DFT results

We ran HISS on an O vacancy near the interface of amorphous Al2O3 on amorphous SiO2 (4.4 Å into the amorphous Al2O3 from interface 1, at a site bonded to 3 Al) (remark: one site in one model; a metastable level in HSE06; includes a wider rearrangement of the stack; not converged with the cell's size; a lower structure may be missing; the same calculation in HSE06 missed its lab check) and found that its +2/+1 trap level above the valence band edge of amorphous Al2O3 is 4.52 eV.